At the PBEsol level, P occupying a Ni site at the coincidence-site-lattice Σ7 (321)[-111] symmetric tilt boundary in CsCl-type NiAl (1 solute atom per 0.92 nm²) (remark: not checked against measurements) shows a segregation energy from a substitutional site in bulk NiAl (negative if bound) (most stable site) of -1.49 eV.